Simulation summary

Within PBE, a (010)-oriented surface of Ag1 Te1 Tl1 (Pnma) (9.9 Å thick film) is found to have an average distance from each atom to its closest neighbor of 2.908 Å, a film thickness t from the outermost nuclear positions of 7.904 Å and a shortest nearest-neighbor distance of 2.660 Å. A (001)-oriented surface of Hf2 Mg1 O5 (Cmcm) (5.2 Å thick film) was studied in r2SCAN, where its average distance from each atom to its closest neighbor equals 1.923 Å, its film thickness t from the outermost nuclear positions equals 4.309 Å and its shortest nearest-neighbor distance equals 1.833 Å. Within PBE, a (11-20)-oriented surface of Föppl-structure dilithium peroxide (4.7 Å thick film) is found to have an average distance from each atom to its closest neighbor of 1.730 Å, a film thickness t from the outermost nuclear positions of 3.133 Å and a shortest nearest-neighbor distance of 1.546 Å. The (110) surface of zinc-blende ZnS (F-43m) (5.8 Å film) was studied in PBE, where its average distance from each atom to its closest neighbor equals 2.300 Å, its film thickness t from the outermost nuclear positions equals 4.087 Å and its shortest nearest-neighbor distance equals 2.274 Å. Within PBE, a (11-20)-oriented surface of Au1 Cu1 Sn2 (P-6m2) (8.6 Å thick film) is found to have an average distance from each atom to its closest neighbor of 2.664 Å, a film thickness t from the outermost nuclear positions of 6.648 Å and a shortest nearest-neighbor distance of 2.476 Å. A (010)-oriented surface of ordered Ga0.75Al0.25N (Cm) (7.9 Å thick film) was studied in PBEsol, where its average distance from each atom to its closest neighbor equals 1.875 Å, its film thickness t from the outermost nuclear positions equals 6.438 Å and its shortest nearest-neighbor distance equals 1.793 Å. The (110) surface of fluorite-type PtAl2 (Fm-3m) (8.3 Å film) was studied in PBEsol, where its average distance from each atom to its closest neighbor equals 2.504 Å, its film thickness t from the outermost nuclear positions equals 6.085 Å and its shortest nearest-neighbor distance equals 2.503 Å. Within PBEsol, a (10-10)-oriented surface of wurtzite cadmium monoxide (P6_3mc) (6.3 Å thick film) is found to have an average distance from each atom to its closest neighbor of 2.100 Å, a film thickness t from the outermost nuclear positions of 4.441 Å and a shortest nearest-neighbor distance of 2.081 Å. A (100) film of Li2VAlO4 (about 10 Å thick (on the ordered crystal's own axes), with Co for the outermost V) was studied in PBEsol, where its average distance from each atom to its closest neighbor equals 1.855 Å, its vertical distance between the top and bottom atoms equals 8.372 Å and its distance from a substituent to the closest unsubstituted atom of the slab equals 1.913 Å. Within r²SCAN+D3(BJ), an isolated sheet of ordered Hf0.5Ti0.5SeTe (Pm) (2 layers thick) is found to have an average distance from each atom to its closest neighbor of 2.655 Å, a vertical distance between the top and bottom atoms of 9.793 Å and an average interlayer distance d of 6.485 Å. A (001)-oriented surface of Cs1 F2 N2 Re1 (C2/c) (12.2 Å thick film) was studied in PBEsol, where its average distance from each atom to its closest neighbor equals 1.989 Å, its film thickness t from the outermost nuclear positions equals 11.53 Å and its shortest nearest-neighbor distance equals 1.713 Å. A (0001)-oriented surface of hexagonal close-packed zinc metal (7.4 Å thick film) was studied in PBE, where its average distance from each atom to its closest neighbor equals 2.633 Å, its film thickness t from the outermost nuclear positions equals 5.062 Å and its shortest nearest-neighbor distance equals 2.633 Å.